## AgRb5O2Se in P4/mmm
MACE-MPA-0 (machine-learned potential) results
bulk modulus B_0: 21 GPa

## C20H13Br2N in P-1
rVV10 results
remark: doubtful: two programs disagree under rVV10
directional harmonic mean hole mass ⟨1/m_h*⟩⁻¹: 7.804 m_0

## Ag8Si in I4/mmm
GFN1-xTB (tight binding) results
mean atomic volume: 18 Å3/atom

## TiVCr2N4 in Pmm2, at 3 GPa
DFT-PBEsol results
remark: doubtful
net magnetization: 0.4 μB per atom

## CoPt3 in P4/mmm
PET-OMat-S (machine-learned potential) results
elastic stiffness constant C44: 85.91 GPa
Voigt-Reuss-Hill Poisson ratio ν_VRH: 0.327
isotropic aggregate V_P: 4.091 km s⁻¹
transverse sound velocity v_t of the polycrystalline aggregate: 2.074 km s⁻¹
Debye temperature from elastic constants: 283.6 K

## Zn2Be2TeS3 in Cm
DFT-r2SCAN results
theoretical minimum direct band gap: 1.828 eV

## C4H3N3 in Pc
PET-OMat-S+D3(BJ) (machine-learned potential) results
lowest optical phonon frequency at Γ (imaginary shown as negative): 67.05 cm^-1

## Mo7Cu in P4/mmm
MACE-MPA-0 (machine-learned potential) results
mean atomic volume: 15 Å3/atom

## Sc4Ag2PdAl in R-3m
SevenNet-0 (machine-learned potential) results
shear modulus (VRH average): 11.41 GPa
Young's modulus E in the Hill approximation: 32.66 GPa
elastic stiffness constant C11: 97.26 GPa
elastic stiffness constant C12: 71.17 GPa
elastic stiffness constant C13: 64.98 GPa
elastic stiffness constant C33: 124.9 GPa

## SrCaSSe in R3m
DFT (LDA) results
shear modulus (VRH average): 37.49 GPa
Young's modulus E in the Hill approximation: 92.56 GPa
elastic stiffness constant C11: 104.6 GPa
elastic stiffness constant C12: 30.23 GPa
elastic stiffness constant C13: 39.32 GPa

## NiRuCo4 in P-6m2
DFT-r2SCAN results
transverse sound velocity v_t of the polycrystalline aggregate: 3.152 km s⁻¹
Debye temperature from elastic constants: 468.0 K

## Ag2Ba in P6/mmm
DFT-PBEsol results
lowest optical phonon frequency at Γ (imaginary shown as negative): 68.79 cm^-1

## NaCu2InTiSe4 in P-42m
vdW-DF-cx results
remark: doubtful
directional harmonic mean hole mass ⟨1/m_h*⟩⁻¹: 0.813 m_0

## Zr5W2 in R-3m
PET-MAD-S 1.6 (machine-learned potential) results
formation energy per atom: 0.2 eV per atom

## Na2UO4 (sodium monouranate) in I4/mmm
DFT-r2SCAN results
directional harmonic mean hole mass ⟨1/m_h*⟩⁻¹: 3.869 m_0

## Ag2MnSiSSe3 in Cm
DFT (LDA) results
net magnetization: 0.6 μB per atom

## Ti2HfSi3 in C2/c
DFT-HSE06 results
theoretical band-gap energy: 0.0 eV

## Mn3Ir2PdNi6 in Pmm2
PET-OMat-S (machine-learned potential) results
mean atomic volume: 12 Å3/atom

## alpha-yttrium fluorosulfide in P4/nmm
GW (G₀W₀@HSE06) results
photon energy at which the absorption coefficient reaches 10 μm⁻¹: 4.783 eV
R(589 nm): 16.66 %
optical constant n at 589 nm: 2.379
imaginary part of the refractive index at 589 nm: 0.000
optical constant n at 193 nm: 3.076
imaginary part of the refractive index at 193 nm: 1.073

## U3O8 (triuranium octoxide) in P-31m
PBEsol+U+SOC results
remark: doubtful: it includes the strain energy of another functional's geometry
relative energy vs. the Cmmm polymorph: 274.4 meV per atom

## BiAu2AgSr4 in R-3m
DFT-PBEsol results
formation energy per atom: -0.6 eV per atom

## Pt3VSe6Te2 in P3m1, +2% [11-20] uniaxial strain
HSE06+D3(BJ) results
largest atomic spin magnetic moment: 1.935 Bohr magnetons

## Ni4S in I-42m, fixed Pd4S cell
AM05 results
net magnetization: 0.3 μB per atom

## ZnSe (zinc selenide) in R-3m
rev-vdW-DF2 results
effective mass of electrons: 0.19 m_0
measured: ZnSe (phase not stated): electron mass 0.17 m_e (300 K, zincblende and wurtzite not distinguished)

## Nb2Co3Ir in R-3m
PBEsol+SOC results
N(E) within ~0.2 eV of E_F: 1.554 states/eV per atom

## Co4Zr3Ge4 in Immm
PET-OMat-S (machine-learned potential) results
bulk modulus B_0: 158 GPa

## Zr3Ti3Sn2Pb in P-62m
HISS+SOC results
theoretical band-gap energy: 0.0 eV

## V11Mo in Immm
SevenNet-l3i5 (machine-learned potential) results
remark: without LO-TO splitting
maximum zone-center phonon frequency (no LO-TO splitting): 242 cm^-1

## Pt5Ni3Si4 in I-42m, 75% unlike-species pairs, I-42m ordering
PET-OMat-S (machine-learned potential) results
mean atomic volume: 15 Å3/atom

## TaAg2LiSe4 in I-4
GW (G₀W₀@r2SCAN) results
theoretical band-gap energy: 2.2 eV

## Cd5Zn3Se4Te4 in Cm
Stillinger-Weber (force field) results
lowest optical phonon frequency at Γ (imaginary shown as negative): 54.24 cm^-1

## TaBiBa2O6 in C2/m
BLYP results
remark: doubtful: it includes the strain energy of another functional's geometry
formation energy per atom: -2.7 eV per atom